(2×1)-reconstructed Ge(100) surface with each dimer atom capped by a single H, etch step (*Ge)Ge(OH)3 + H2O(g) + NH3(g) → *GeH + Ge(OH)4(g) + NH3(g) (H2O breaking the last Ge-Ge back bond, with NH3 as the proton's relay; once the site has reacted with 2 H2O), lateral cell size: 1.28 nm²; HSE06-D3(BJ)//r2SCAN+rVV10 with a ωB97M-V cluster correction (remark: not checked against measurements); energy of co-adsorption of both molecules prior to reaction (exothermic negative): -0.95 eV
β-Si$_3$N$_4$(0001) surface with 6.0 NH$_2$ groups and 6.0 NH groups per nm², etch step (*N)2(*NH)SnF + HF(g) + H2O(g) → (*N)2SnF2···*NH2 + H2O(g) (HF adding across the Sn-N back bond (to *NH), with H2O as the proton's relay; Sn in place of the reacting Si atom), lateral cell size: 1.50 nm²; r2SCAN+rVV10 (remark: not checked against measurements); energy of co-adsorption of both molecules prior to reaction (exothermic negative): -1.52 eV
α-cristobalite SiO$_2$(101) slab terminated by 4.9 single Si–OH groups per nm² of surface, etch step (*O)3SiF + HCl(g) + H2O(g) → (*O)2SiClF + *OH + H2O(g) (HCl breaking the Si-O back bond, with H2O as the proton's relay), lateral cell size: 1.63 nm²; r2SCAN+rVV10 (remark: not checked against measurements; a proton is already shared or passed in the adsorbed state); energy of co-adsorption of both molecules prior to reaction (exothermic negative): -1.41 eV